Computed values

Compound  Symmetry  Case  Functional  Remark  Result
PtSn3S8  R-3m, #166  neutral Sn_S center (next to 1 Pt and 2 Sn), 24-atom cell  r²SCAN+D3(BJ)  -  mean outward relaxation of the nearest neighbours around the defect 0.101 angstrom; maximum host-atom displacement 0.582 angstrom
InSiTe3  -  neutral Va_In center in a sheet, 30-atom cell, from the pure elements  DFT (PBEsol)  doubtful  defect formation enthalpy ΔHf 2.87 eV
Ca6Si2SO  C2/m, #12  -  DFT (PBEsol)  -  heat of formation -1.25 eV/atom
Cs2KRhF6  Fm-3m  Ba substituting for K, 1 in 4  r2SCAN meta-GGA  -  net spin magnetisation per cell 1 μ_B; maximum site-projected spin moment 0.266 μ_B